Relaxed structures from a DFT study of interstitial H near the interface of pseudomorphic Al0.5Ga0.5N on GaN(0001)

They can include metastable forms and reference structures, such as a clean host or a free molecule. Learned potentials proposed many of the starting structures, and made any amorphous part.

A periodic cell (Al40Ga120HN160, net moment 1 μB), relaxed in r2SCAN:
321
Lattice="12.7344 0 0 0 11.0283 0 0 0 25.6158" pbc="T T T"
N 0.01 1.846 0.724
N 3.192 1.837 0.661
N 6.374 1.839 0.715
N 9.555 1.839 0.672
N 1.593 4.605 0.661
N 4.809 4.615 0.696
N 7.964 4.596 0.67
N 11.148 4.601 0.719
N 3.186 7.357 0.716
N 6.369 7.355 0.67
N 9.554 7.356 0.718
N 12.733 7.356 0.672
N 1.597 10.114 0.719
N 4.777 10.109 0.67
N 7.964 10.113 0.718
N 11.143 10.114 0.673
Ga 3.218 3.698 1.179
Ga 1.603 0.92 1.337
Ga 4.781 0.913 1.323
Ga 7.972 0.922 1.341
Ga 11.142 0.92 1.332
Ga 0.003 3.688 1.337
Ga 6.388 3.675 1.328
Ga 9.55 3.673 1.327
Ga 1.585 6.442 1.323
Ga 7.957 6.432 1.327
Ga 11.147 6.442 1.343
Ga 4.785 6.452 1.329
Ga 3.192 9.198 1.341
Ga 6.368 9.19 1.326
Ga 9.559 9.196 1.343
Ga 12.728 9.193 1.328
H 2.203 3.109 2.929
N 3.056 3.605 3.235
N 1.609 0.929 3.304
N 4.801 0.894 3.286
N 7.966 0.916 3.296
N 11.147 0.925 3.291
N 0.011 3.689 3.304
N 6.344 3.665 3.288
N 9.54 3.671 3.287
N 4.754 6.418 3.288
N 7.95 6.424 3.287
N 11.139 6.436 3.298
N 1.578 6.468 3.287
N 3.187 9.195 3.297
N 6.369 9.175 3.286
N 9.553 9.191 3.297
N 12.726 9.202 3.287
Ga 6.381 1.824 3.939
Ga 9.554 1.836 3.937
Ga 12.731 1.838 3.947
Ga 7.958 4.593 3.934
Ga 11.124 4.597 3.933
Ga 6.369 7.346 3.934
Ga 3.175 7.366 3.939
Ga 9.543 7.352 3.932
Ga 12.711 7.379 3.939
Ga 1.584 10.102 3.934
Ga 4.79 10.083 3.94
Ga 7.96 10.103 3.933
Ga 11.137 10.117 3.937
Ga 3.239 1.709 4.013
Ga 4.827 4.624 3.95
Ga 1.502 4.708 4.012
N 3.187 1.825 5.922
N 6.364 1.832 5.89
N 9.547 1.837 5.891
N 12.732 1.839 5.897
N 1.579 4.606 5.922
N 4.751 4.582 5.871
N 7.946 4.59 5.886
N 11.133 4.594 5.888
N 6.356 7.343 5.886
N 9.541 7.349 5.887
N 3.175 7.353 5.891
N 12.726 7.355 5.893
N 1.587 10.108 5.889
N 4.774 10.105 5.893
N 7.953 10.104 5.888
N 11.137 10.11 5.891
Ga 1.577 0.909 6.548
Ga 7.96 0.912 6.532
Ga 11.136 0.917 6.534
Ga 3.169 3.67 6.543
Ga 6.362 3.666 6.533
Ga 9.541 3.673 6.531
Ga 12.713 3.672 6.547
Ga 4.763 6.434 6.533
Ga 7.953 6.429 6.529
Ga 11.132 6.433 6.532
Ga 3.179 9.192 6.536
Ga 6.366 9.183 6.532
Ga 9.545 9.187 6.53
Ga 12.726 9.193 6.535
Ga 4.79 0.905 6.556
Ga 1.582 6.454 6.556
N 1.587 0.916 8.496
N 4.775 0.914 8.498
N 7.955 0.916 8.487
N 11.139 0.918 8.487
N 3.177 3.673 8.487
N 6.358 3.674 8.484
N 9.544 3.675 8.483
N 12.727 3.675 8.495
N 1.586 6.436 8.498
N 4.769 6.427 8.484
N 7.954 6.43 8.482
N 11.137 6.432 8.487
N 3.18 9.189 8.49
N 6.364 9.185 8.485
N 9.546 9.188 8.486
N 12.73 9.19 8.487
Ga 3.181 1.835 9.129
Ga 6.366 1.836 9.13
Ga 9.547 1.837 9.123
Ga 12.727 1.835 9.132
Ga 1.586 4.595 9.128
Ga 4.769 4.592 9.129
Ga 7.954 4.594 9.121
Ga 11.132 4.595 9.128
Ga 6.364 7.348 9.122
Ga 3.18 7.351 9.131
Ga 9.544 7.35 9.124
Ga 12.726 7.354 9.129
Ga 1.586 10.104 9.131
Ga 4.774 10.103 9.129
Ga 7.954 10.105 9.125
Ga 11.138 10.109 9.123
N 3.182 1.838 11.08
N 6.362 1.836 11.085
N 9.549 1.838 11.077
N 12.728 1.836 11.087
N 1.589 4.595 11.08
N 4.768 4.592 11.084
N 7.956 4.595 11.075
N 11.135 4.593 11.084
N 3.178 7.35 11.086
N 9.543 7.35 11.082
N 6.364 7.351 11.076
N 12.731 7.353 11.081
N 1.585 10.106 11.087
N 4.774 10.108 11.081
N 7.952 10.106 11.082
N 11.14 10.11 11.078
Ga 1.589 0.919 11.713
Ga 4.771 0.917 11.722
Ga 7.957 0.918 11.711
Ga 11.136 0.917 11.722
Ga 3.177 3.674 11.724
Ga 6.365 3.676 11.712
Ga 9.543 3.674 11.721
Ga 12.73 3.676 11.712
Ga 1.585 6.432 11.722
Ga 4.773 6.433 11.712
Ga 7.953 6.431 11.72
Ga 11.138 6.433 11.711
Ga 3.181 9.19 11.714
Ga 6.362 9.187 11.721
Ga 9.548 9.19 11.709
Ga 12.727 9.189 11.723
N 1.622 0.938 13.666
N 4.742 0.901 13.689
N 7.989 0.937 13.664
N 11.109 0.901 13.688
N 0.03 3.695 13.665
N 3.15 3.658 13.69
N 6.397 3.695 13.665
N 9.517 3.658 13.688
N 1.558 6.415 13.689
N 7.926 6.415 13.687
N 4.805 6.451 13.665
N 11.172 6.452 13.665
N 3.213 9.208 13.666
N 6.334 9.171 13.688
N 9.581 9.208 13.663
N 12.701 9.172 13.689
Ga -0.001 1.839 14.279
Al 3.182 1.838 14.268
Ga 6.367 1.839 14.278
Al 9.549 1.838 14.266
Al 1.59 4.595 14.268
Ga 4.775 4.596 14.279
Al 7.957 4.595 14.267
Ga 11.142 4.596 14.278
Ga 3.183 7.353 14.279
Al 6.366 7.352 14.267
Ga 9.55 7.353 14.278
Al 12.732 7.352 14.267
Ga 1.591 10.11 14.279
Al 4.774 10.109 14.267
Ga 7.959 10.11 14.278
Al 11.14 10.109 14.267
N 3.15 1.82 16.163
N 9.517 1.82 16.162
N 0.029 1.856 16.238
N 6.396 1.856 16.238
N 1.558 4.577 16.163
N 4.804 4.613 16.239
N 7.925 4.577 16.162
N 11.172 4.613 16.238
N 6.334 7.334 16.162
N 12.701 7.334 16.163
N 3.213 7.37 16.239
N 9.58 7.37 16.237
N 1.621 10.127 16.238
N 4.742 10.091 16.162
N 7.988 10.127 16.237
N 11.109 10.091 16.162
Al 1.596 0.923 16.799
Ga 4.767 0.915 16.803
Al 7.963 0.922 16.798
Ga 11.134 0.915 16.802
Al 0.004 3.68 16.799
Ga 3.175 3.672 16.803
Al 6.371 3.68 16.799
Ga 9.543 3.672 16.802
Ga 1.583 6.429 16.803
Al 4.779 6.437 16.799
Ga 7.951 6.429 16.802
Al 11.146 6.437 16.798
Al 3.187 9.194 16.798
Ga 6.359 9.187 16.802
Al 9.555 9.194 16.798
Ga 12.726 9.187 16.802
N 1.628 0.941 18.694
N 7.996 0.941 18.692
N 0.036 3.698 18.694
N 6.404 3.698 18.694
N 4.812 6.455 18.694
N 11.178 6.455 18.692
N 3.219 9.213 18.692
N 9.587 9.212 18.693
N 4.744 0.902 18.764
N 11.111 0.902 18.763
N 3.152 3.659 18.765
N 9.52 3.659 18.762
N 1.56 6.416 18.764
N 7.928 6.416 18.762
N 6.337 9.174 18.762
N 12.703 9.174 18.763
Ga 0.008 1.844 19.328
Al 3.18 1.837 19.328
Ga 6.377 1.843 19.326
Al 9.548 1.837 19.328
Al 1.588 4.594 19.328
Ga 4.784 4.601 19.328
Al 7.957 4.595 19.326
Ga 11.151 4.602 19.328
Ga 3.192 7.359 19.326
Al 6.365 7.352 19.326
Ga 9.559 7.359 19.328
Al 12.73 7.352 19.327
Ga 1.6 10.115 19.328
Al 4.772 10.108 19.327
Ga 7.968 10.115 19.328
Al 11.139 10.109 19.328
N 3.151 1.82 21.223
N 9.518 1.82 21.221
N 1.558 4.577 21.223
N 7.928 4.577 21.219
N 6.336 7.335 21.219
N 12.7 7.335 21.22
N 4.742 10.09 21.219
N 11.109 10.092 21.221
N 0.033 1.859 21.291
N 6.403 1.857 21.289
N 4.81 4.616 21.293
N 11.176 4.616 21.29
N 3.217 7.374 21.289
N 9.584 7.373 21.291
N 1.625 10.13 21.291
N 7.993 10.13 21.29
Al 1.596 0.923 21.855
Ga 4.772 0.914 21.851
Al 7.968 0.923 21.856
Ga 11.136 0.916 21.857
Al 0.005 3.68 21.855
Ga 3.177 3.674 21.853
Al 6.378 3.68 21.851
Ga 9.546 3.673 21.855
Ga 1.584 6.434 21.851
Al 4.783 6.442 21.851
Ga 7.954 6.431 21.855
Al 11.149 6.439 21.857
Al 3.19 9.196 21.855
Ga 6.362 9.188 21.854
Al 9.558 9.195 21.858
Ga 12.727 9.188 21.856
N 6.414 3.697 23.747
N 4.816 6.464 23.747
N 1.629 0.942 23.751
N 4.748 0.899 23.811
N 8.001 0.942 23.752
N 11.113 0.903 23.817
N 0.037 3.699 23.751
N 3.155 3.661 23.822
N 9.522 3.659 23.816
N 1.559 6.421 23.812
N 7.928 6.416 23.815
N 11.181 6.457 23.753
N 3.222 9.215 23.752
N 6.338 9.174 23.814
N 9.591 9.214 23.753
N 12.702 9.175 23.816
Ga 4.8 4.61 24.349
Ga 0.008 1.844 24.382
Al 3.187 1.829 24.372
Ga 6.379 1.841 24.376
Al 9.553 1.839 24.389
Al 1.584 4.604 24.372
Al 7.964 4.597 24.386
Ga 11.149 4.603 24.38
Ga 3.19 7.361 24.376
Al 6.371 7.356 24.385
Ga 9.559 7.359 24.381
Al 12.731 7.356 24.388
Ga 1.599 10.114 24.379
Al 4.777 10.108 24.386
Ga 7.969 10.115 24.381
Al 11.142 10.112 24.39

A periodic cell (Al40Ga120HN160, charge -1), relaxed in r2SCAN:
321
Lattice="12.7344 0 0 0 11.0283 0 0 0 25.6158" pbc="T T T"
N 3.106 1.8 0.613
N 6.444 1.803 0.66
N 9.566 1.84 0.681
N 12.723 1.842 0.729
N 1.625 4.581 0.702
N 7.926 4.581 0.701
N 11.146 4.592 0.736
N 4.778 4.691 0.661
N 0.001 7.342 0.688
N 9.552 7.344 0.734
N 3.179 7.386 0.732
N 6.373 7.383 0.685
N 1.58 10.105 0.729
N 7.977 10.104 0.729
N 11.142 10.105 0.685
N 4.775 10.159 0.701
Ga 1.582 0.919 1.34
Ga 7.984 0.918 1.339
Ga 11.138 0.919 1.341
Ga 9.526 3.678 1.339
Ga 1.603 6.417 1.34
Ga 7.939 6.417 1.339
Ga 4.782 6.471 1.339
Ga 6.353 9.22 1.341
Ga 12.73 9.179 1.341
Ga 4.769 1.05 1.375
Ga 3.288 3.616 1.375
Ga 6.266 3.625 1.383
Ga 0.028 3.684 1.352
Ga 11.149 6.43 1.354
Ga 3.2 9.227 1.353
Ga 9.558 9.184 1.353
H 4.765 2.757 2.01
N 1.596 0.926 3.306
N 7.96 0.925 3.304
N 11.141 0.923 3.304
N 9.555 3.679 3.304
N 12.729 3.682 3.312
N 1.582 6.442 3.305
N 4.777 6.436 3.305
N 7.965 6.441 3.305
N 11.145 6.439 3.313
N 3.182 9.187 3.314
N 6.37 9.185 3.307
N 9.555 9.198 3.311
N 12.731 9.197 3.303
N 4.774 0.873 3.361
N 3.139 3.704 3.361
N 6.407 3.704 3.363
Ga 0.004 1.843 3.931
Ga 3.195 1.849 3.939
Ga 6.356 1.846 3.935
Ga 9.548 1.844 3.934
Ga 4.774 4.588 3.935
Ga 11.141 4.597 3.932
Ga 3.181 7.349 3.93
Ga 6.37 7.35 3.933
Ga 0 7.362 3.937
Ga 9.551 7.36 3.933
Ga 1.595 10.116 3.931
Ga 7.955 10.116 3.931
Ga 11.144 10.117 3.936
Ga 1.573 4.611 3.955
Ga 7.978 4.609 3.951
Ga 4.777 10.089 3.955
N 0 1.843 5.897
N 3.182 1.841 5.909
N 6.369 1.841 5.906
N 9.551 1.843 5.899
N 1.58 4.606 5.919
N 4.775 4.601 5.906
N 7.97 4.605 5.916
N 11.142 4.6 5.898
N 3.181 7.353 5.898
N 6.37 7.353 5.899
N 9.552 7.359 5.898
N 12.733 7.36 5.9
N 1.591 10.113 5.897
N 4.776 10.099 5.919
N 7.959 10.113 5.897
N 11.143 10.115 5.898
Ga 1.592 0.923 6.526
Ga 4.776 0.919 6.522
Ga 7.958 0.923 6.526
Ga 11.143 0.925 6.524
Ga 3.18 3.683 6.522
Ga 6.37 3.682 6.522
Ga 9.554 3.68 6.531
Ga 12.73 3.68 6.532
Ga 1.589 6.441 6.532
Ga 4.775 6.436 6.526
Ga 7.962 6.44 6.531
Ga 11.142 6.438 6.525
Ga 0 9.197 6.525
Ga 3.18 9.189 6.53
Ga 6.37 9.189 6.53
Ga 9.551 9.196 6.524
N 1.589 0.922 8.491
N 4.775 0.922 8.488
N 7.96 0.922 8.491
N 11.142 0.923 8.486
N 3.182 3.681 8.488
N 6.368 3.681 8.49
N 9.553 3.679 8.492
N 12.731 3.679 8.495
N 1.591 6.44 8.492
N 4.775 6.439 8.492
N 7.96 6.439 8.492
N 11.142 6.437 8.49
N -0.001 9.195 8.486
N 3.18 9.193 8.494
N 6.37 9.193 8.491
N 9.551 9.195 8.488
Ga 3.185 1.843 9.112
Ga 6.365 1.842 9.114
Ga 9.552 1.842 9.116
Ga 12.732 1.841 9.119
Ga 1.592 4.6 9.114
Ga 4.774 4.598 9.115
Ga 7.96 4.6 9.114
Ga 11.141 4.599 9.121
Ga 0 7.358 9.116
Ga 3.182 7.355 9.121
Ga 6.368 7.356 9.118
Ga 9.55 7.357 9.118
Ga 1.589 10.113 9.119
Ga 4.776 10.114 9.113
Ga 7.959 10.113 9.119
Ga 11.143 10.115 9.114
N 3.185 1.843 11.073
N 6.365 1.841 11.078
N 9.553 1.843 11.075
N 12.731 1.841 11.081
N 1.593 4.601 11.074
N 4.773 4.598 11.079
N 7.961 4.601 11.074
N 11.14 4.599 11.082
N 0.001 7.358 11.075
N 3.181 7.355 11.082
N 6.369 7.357 11.076
N 9.549 7.356 11.08
N 1.588 10.112 11.08
N 4.777 10.114 11.073
N 7.957 10.112 11.08
N 11.144 10.115 11.073
Ga 1.593 0.924 11.703
Ga 4.773 0.922 11.711
Ga 7.96 0.924 11.703
Ga 11.14 0.922 11.715
Ga 0.001 3.681 11.703
Ga 3.181 3.679 11.712
Ga 6.368 3.681 11.701
Ga 9.548 3.679 11.714
Ga 1.589 6.436 11.714
Ga 4.777 6.437 11.703
Ga 7.957 6.436 11.714
Ga 11.143 6.439 11.704
Ga 3.185 9.196 11.703
Ga 6.365 9.193 11.713
Ga 9.552 9.196 11.704
Ga 12.732 9.194 11.714
N 1.623 0.942 13.657
N 4.744 0.906 13.68
N 7.991 0.942 13.657
N 11.111 0.905 13.682
N 0.032 3.699 13.657
N 3.152 3.663 13.68
N 6.399 3.699 13.656
N 9.52 3.663 13.681
N 1.56 6.42 13.681
N 7.929 6.42 13.681
N 4.807 6.456 13.657
N 11.174 6.456 13.658
N 3.215 9.213 13.657
N 6.336 9.177 13.681
N 9.583 9.213 13.658
N 12.703 9.177 13.681
Ga 0.001 1.843 14.273
Al 3.184 1.843 14.26
Ga 6.369 1.843 14.272
Al 9.551 1.843 14.261
Al 1.592 4.6 14.261
Ga 4.777 4.6 14.273
Al 7.96 4.6 14.261
Ga 11.144 4.601 14.274
Al 0 7.357 14.262
Ga 3.185 7.357 14.273
Al 6.368 7.357 14.261
Ga 9.553 7.357 14.274
Ga 1.593 10.115 14.273
Al 4.776 10.114 14.26
Ga 7.961 10.115 14.273
Al 11.143 10.114 14.262
N 3.151 1.824 16.154
N 9.519 1.824 16.155
N 0.03 1.86 16.23
N 6.398 1.86 16.23
N 1.559 4.581 16.155
N 4.806 4.617 16.23
N 7.927 4.581 16.155
N 11.173 4.618 16.23
N 6.335 7.338 16.154
N 12.701 7.337 16.156
N 3.213 7.374 16.23
N 9.582 7.374 16.231
N 1.621 10.131 16.23
N 4.743 10.095 16.153
N 7.99 10.131 16.23
N 11.11 10.094 16.156
Al 1.596 0.926 16.797
Ga 4.768 0.919 16.8
Al 7.965 0.926 16.797
Ga 11.135 0.918 16.802
Al 0.004 3.684 16.797
Ga 3.176 3.677 16.801
Al 6.373 3.684 16.796
Ga 9.544 3.677 16.802
Ga 1.584 6.433 16.803
Al 4.78 6.441 16.797
Ga 7.952 6.434 16.802
Al 11.148 6.44 16.8
Al 3.188 9.198 16.795
Ga 6.36 9.19 16.8
Al 9.556 9.197 16.799
Ga 12.726 9.189 16.804
N 1.626 0.943 18.687
N 7.997 0.943 18.687
N 0.035 3.702 18.687
N 6.404 3.703 18.686
N 4.811 6.461 18.687
N 11.178 6.457 18.691
N 3.219 9.216 18.685
N 9.588 9.213 18.689
N 4.744 0.905 18.755
N 11.111 0.904 18.757
N 3.151 3.663 18.756
N 9.52 3.663 18.757
N 1.559 6.42 18.758
N 7.928 6.42 18.757
N 6.336 9.177 18.755
N 12.702 9.174 18.759
Ga 0.007 1.849 19.332
Al 3.179 1.84 19.327
Ga 6.377 1.848 19.329
Al 9.549 1.841 19.33
Al 1.587 4.598 19.331
Ga 4.784 4.606 19.33
Al 7.957 4.598 19.331
Ga 11.151 4.604 19.339
Ga 3.19 7.363 19.333
Al 6.365 7.356 19.331
Ga 9.559 7.36 19.338
Al 12.73 7.353 19.336
Ga 1.6 10.116 19.332
Al 4.771 10.111 19.329
Ga 7.968 10.117 19.332
Al 11.139 10.11 19.334
N 3.146 1.821 21.212
N 9.521 1.825 21.216
N 1.554 4.581 21.217
N 7.927 4.581 21.217
N 6.337 7.341 21.217
N 12.7 7.333 21.225
N 4.741 10.092 21.214
N 11.108 10.092 21.222
N 0.029 1.864 21.286
N 6.403 1.86 21.282
N 4.808 4.623 21.283
N 11.175 4.617 21.296
N 3.212 7.379 21.288
N 9.584 7.372 21.295
N 1.623 10.128 21.285
N 7.993 10.128 21.286
Al 1.591 0.923 21.853
Ga 4.767 0.918 21.858
Al 7.971 0.924 21.856
Ga 11.134 0.918 21.868
Al 0.008 3.685 21.873
Ga 3.175 3.677 21.859
Al 6.374 3.685 21.859
Ga 9.54 3.676 21.873
Ga 1.586 6.43 21.874
Ga 7.949 6.431 21.874
Al 11.149 6.438 21.873
Al 4.782 6.45 21.858
Al 3.191 9.201 21.871
Ga 6.357 9.194 21.871
Al 9.556 9.195 21.87
Ga 12.727 9.187 21.87
N 1.611 0.935 23.732
N 8.015 0.936 23.735
N 6.404 3.704 23.739
N 4.814 6.484 23.737
N 4.742 0.909 23.8
N 11.111 0.899 23.821
N 0.042 3.702 23.765
N 3.152 3.661 23.801
N 9.514 3.661 23.828
N 1.564 6.414 23.828
N 7.921 6.416 23.828
N 11.18 6.454 23.764
N 3.223 9.227 23.761
N 6.332 9.187 23.824
N 9.59 9.209 23.76
N 12.7 9.168 23.824
Ga 0.008 1.843 24.396
Al 3.166 1.834 24.373
Ga 6.387 1.84 24.366
Al 9.551 1.838 24.402
Al 1.606 4.59 24.424
Ga 4.782 4.622 24.367
Al 7.941 4.59 24.424
Ga 11.15 4.597 24.404
Al 0.001 7.348 24.409
Ga 3.193 7.37 24.399
Al 6.363 7.366 24.405
Ga 9.555 7.353 24.401
Ga 1.596 10.119 24.396
Al 4.773 10.134 24.423
Ga 7.968 10.119 24.395
Al 11.141 10.107 24.404

A periodic cell (Al40Ga120HN160, charge -1), relaxed in r2SCAN:
321
Lattice="12.7344 0 0 0 11.0283 0 0 0 25.6158" pbc="T T T"
N 1.666 4.551 0.614
N 0.001 7.439 0.615
N 3.198 1.825 0.681
N 6.371 1.829 0.731
N 9.537 1.824 0.68
N 0.004 1.883 0.748
N 4.792 4.592 0.728
N 7.944 4.59 0.68
N 11.074 4.554 0.66
N 3.152 7.332 0.749
N 6.367 7.341 0.689
N 9.589 7.332 0.749
N 1.602 10.134 0.73
N 4.774 10.093 0.688
N 7.965 10.094 0.734
N 11.137 10.132 0.683
Ga 4.771 0.902 1.339
Ga 11.148 0.94 1.34
Ga 3.195 3.664 1.327
Ga 9.53 3.662 1.325
Ga 7.976 6.428 1.339
Ga 6.364 9.174 1.342
Ga 12.731 9.211 1.326
Ga 1.59 0.947 1.352
Ga 7.966 0.907 1.351
Ga 6.374 3.675 1.352
Ga 0.009 3.803 1.383
Ga 1.48 6.368 1.375
Ga 4.762 6.434 1.352
Ga 11.258 6.376 1.384
Ga 3.176 9.174 1.352
Ga 9.574 9.174 1.352
H 0.013 5.52 2.013
N 1.6 0.91 3.313
N 4.777 0.919 3.302
N 7.962 0.921 3.309
N 11.139 0.908 3.305
N 3.182 3.674 3.297
N 6.371 3.676 3.31
N 9.553 3.674 3.296
N 4.787 6.433 3.312
N 7.953 6.43 3.304
N 0.001 9.185 3.298
N 3.196 9.196 3.312
N 6.368 9.188 3.305
N 9.547 9.195 3.312
N 0.004 3.629 3.365
N 1.637 6.456 3.364
N 11.107 6.456 3.365
Ga 0.001 1.813 3.949
Ga 3.183 1.84 3.934
Ga 6.369 1.839 3.931
Ga 9.558 1.84 3.933
Ga 1.586 4.601 3.939
Ga 4.773 4.594 3.93
Ga 7.966 4.595 3.933
Ga 11.154 4.598 3.934
Ga 0.005 7.34 3.938
Ga 6.371 7.349 3.936
Ga 9.534 7.36 3.949
Ga 1.595 10.1 3.93
Ga 4.78 10.113 3.936
Ga 7.96 10.111 3.932
Ga 11.145 10.101 3.933
Ga 3.207 7.362 3.952
N 0.002 1.822 5.915
N 3.187 1.836 5.898
N 6.369 1.838 5.895
N 9.553 1.836 5.898
N 1.597 4.592 5.908
N 4.778 4.594 5.896
N 7.962 4.594 5.898
N 11.142 4.592 5.905
N 0.003 7.353 5.908
N 3.198 7.357 5.918
N 6.37 7.351 5.9
N 9.542 7.356 5.915
N 1.596 10.104 5.897
N 4.78 10.111 5.899
N 7.959 10.11 5.897
N 11.143 10.105 5.899
Ga 1.596 0.912 6.529
Ga 4.778 0.92 6.524
Ga 7.96 0.919 6.524
Ga 11.143 0.913 6.529
Ga 0.002 3.67 6.521
Ga 3.186 3.675 6.526
Ga 6.369 3.676 6.523
Ga 9.554 3.675 6.525
Ga 1.598 6.434 6.521
Ga 4.781 6.431 6.532
Ga 7.959 6.431 6.531
Ga 11.141 6.433 6.521
Ga 0.003 9.188 6.526
Ga 3.188 9.192 6.531
Ga 6.37 9.189 6.525
Ga 9.55 9.191 6.53
N 1.596 0.916 8.493
N 4.778 0.918 8.486
N 7.96 0.917 8.488
N 11.142 0.916 8.49
N 0.001 3.673 8.489
N 3.187 3.673 8.488
N 6.369 3.674 8.487
N 9.551 3.673 8.488
N 1.595 6.432 8.487
N 4.779 6.43 8.494
N 7.959 6.43 8.491
N 11.143 6.432 8.489
N 0.002 9.19 8.489
N 3.186 9.191 8.494
N 6.369 9.188 8.487
N 9.551 9.19 8.493
Ga 0.001 1.835 9.115
Ga 3.187 1.837 9.116
Ga 6.368 1.836 9.116
Ga 9.553 1.837 9.115
Ga 1.594 4.594 9.111
Ga 4.777 4.591 9.118
Ga 7.961 4.593 9.116
Ga 11.144 4.593 9.114
Ga 3.185 7.35 9.116
Ga 9.552 7.349 9.116
Ga 0.003 7.35 9.111
Ga 6.37 7.351 9.118
Ga 1.592 10.107 9.12
Ga 4.779 10.109 9.116
Ga 7.959 10.108 9.118
Ga 11.146 10.108 9.117
N -0.001 1.834 11.078
N 3.188 1.837 11.074
N 6.366 1.835 11.078
N 9.554 1.837 11.074
N 1.596 4.594 11.072
N 4.775 4.591 11.08
N 7.962 4.594 11.074
N 11.141 4.591 11.078
N 3.183 7.349 11.079
N 9.549 7.349 11.079
N 0.004 7.351 11.072
N 6.371 7.352 11.075
N 1.591 10.105 11.081
N 4.78 10.109 11.074
N 7.957 10.106 11.079
N 11.146 10.108 11.075
Ga 1.595 0.918 11.702
Ga 4.775 0.916 11.714
Ga 7.962 0.918 11.703
Ga 11.142 0.916 11.713
Ga 0.003 3.675 11.7
Ga 3.183 3.673 11.713
Ga 6.37 3.675 11.704
Ga 9.551 3.673 11.713
Ga 1.591 6.43 11.711
Ga 4.778 6.432 11.703
Ga 7.959 6.43 11.713
Ga 11.146 6.432 11.701
Ga -0.001 9.186 11.713
Ga 3.187 9.189 11.703
Ga 6.367 9.188 11.714
Ga 9.553 9.189 11.703
N 1.625 0.935 13.656
N 4.746 0.899 13.681
N 7.992 0.935 13.657
N 11.113 0.899 13.68
N 0.033 3.693 13.655
N 3.154 3.656 13.68
N 6.4 3.692 13.657
N 9.521 3.656 13.68
N 1.562 6.413 13.68
N 4.809 6.449 13.657
N 7.929 6.413 13.681
N 11.176 6.45 13.656
N 3.217 9.207 13.657
N 6.338 9.17 13.681
N 9.583 9.207 13.657
N 12.705 9.17 13.681
Ga 0.003 1.837 14.271
Al 3.186 1.836 14.261
Ga 6.37 1.837 14.274
Al 9.552 1.836 14.261
Al 1.594 4.593 14.26
Ga 4.778 4.594 14.273
Al 7.961 4.593 14.261
Ga 11.145 4.594 14.272
Al 0.002 7.35 14.26
Ga 3.187 7.351 14.272
Al 6.369 7.35 14.261
Ga 9.554 7.351 14.272
Ga 1.595 10.108 14.272
Al 4.778 10.107 14.261
Ga 7.962 10.108 14.274
Al 11.144 10.107 14.26
N 3.153 1.817 16.154
N 9.518 1.817 16.154
N 0.031 1.853 16.228
N 6.399 1.853 16.231
N 1.561 4.574 16.154
N 4.807 4.611 16.23
N 7.927 4.574 16.154
N 11.173 4.61 16.229
N 6.336 7.332 16.154
N 12.703 7.331 16.154
N 3.216 7.368 16.229
N 9.582 7.368 16.229
N 1.624 10.124 16.229
N 4.745 10.088 16.155
N 7.99 10.124 16.231
N 11.111 10.088 16.154
Al 1.598 0.92 16.795
Ga 4.769 0.911 16.803
Al 7.965 0.919 16.798
Ga 11.136 0.912 16.8
Al 0.006 3.676 16.795
Ga 3.178 3.669 16.801
Al 6.373 3.676 16.797
Ga 9.544 3.669 16.801
Ga 1.586 6.427 16.8
Al 4.782 6.434 16.797
Ga 7.952 6.427 16.802
Al 11.148 6.434 16.796
Al 3.19 9.191 16.797
Ga 6.361 9.183 16.805
Al 9.556 9.191 16.797
Ga 12.728 9.184 16.801
N 1.629 0.938 18.684
N 7.994 0.935 18.688
N 0.037 3.694 18.684
N 6.404 3.693 18.687
N 4.813 6.452 18.687
N 11.178 6.452 18.685
N 3.221 9.209 18.687
N 9.586 9.209 18.687
N 4.746 0.896 18.758
N 11.111 0.899 18.754
N 3.155 3.655 18.756
N 9.518 3.655 18.756
N 1.562 6.413 18.755
N 7.927 6.413 18.757
N 6.337 9.169 18.761
N 12.704 9.172 18.757
Ga 0.009 1.839 19.33
Al 3.181 1.831 19.329
Ga 6.377 1.84 19.335
Al 9.547 1.831 19.33
Al 1.589 4.59 19.327
Ga 4.786 4.599 19.332
Al 7.954 4.591 19.33
Ga 11.151 4.598 19.329
Al 6.364 7.346 19.336
Al 12.731 7.349 19.328
Ga 3.194 7.356 19.333
Ga 9.559 7.356 19.333
Ga 1.603 10.114 19.333
Al 4.772 10.103 19.335
Ga 7.968 10.11 19.337
Al 11.137 10.106 19.33
N 3.151 1.81 21.215
N 9.515 1.81 21.216
N 1.56 4.571 21.211
N 7.921 4.575 21.216
N 6.333 7.328 21.225
N 12.7 7.333 21.212
N 4.742 10.084 21.224
N 11.104 10.091 21.216
N 0.033 1.853 21.283
N 6.4 1.853 21.291
N 4.812 4.614 21.286
N 11.173 4.61 21.282
N 3.219 7.37 21.287
N 9.582 7.37 21.286
N 1.629 10.129 21.287
N 7.991 10.122 21.294
Al 1.597 0.923 21.87
Ga 4.767 0.909 21.869
Al 7.965 0.917 21.869
Ga 11.137 0.915 21.87
Al 0.006 3.676 21.857
Ga 3.182 3.665 21.853
Al 6.373 3.677 21.867
Ga 9.537 3.665 21.855
Ga 1.585 6.427 21.858
Al 4.78 6.435 21.873
Ga 7.954 6.427 21.873
Al 11.148 6.435 21.858
Al 3.188 9.188 21.873
Ga 6.359 9.18 21.872
Al 9.559 9.189 21.873
Ga 12.726 9.192 21.855
N 0.038 3.698 23.738
N 11.182 6.454 23.739
N 1.627 0.947 23.76
N 4.744 0.889 23.823
N 7.994 0.93 23.759
N 11.111 0.907 23.823
N 3.167 3.644 23.795
N 9.501 3.645 23.797
N 6.404 3.691 23.757
N 1.557 6.411 23.801
N 7.93 6.411 23.827
N 4.808 6.452 23.764
N 3.217 9.204 23.764
N 6.334 9.163 23.826
N 9.592 9.206 23.764
N 12.701 9.191 23.797
Al 3.185 1.834 24.401
Ga 6.374 1.835 24.396
Al 9.546 1.834 24.4
Ga 0.008 1.861 24.418
Al 1.605 4.584 24.373
Ga 4.781 4.594 24.395
Al 7.956 4.589 24.4
Ga 11.137 4.59 24.366
Ga 3.173 7.344 24.42
Al 6.365 7.343 24.41
Ga 9.575 7.345 24.419
Al -0.001 7.368 24.375
Ga 1.596 10.119 24.397
Al 4.771 10.097 24.407
Ga 7.969 10.102 24.4
Al 11.143 10.115 24.404
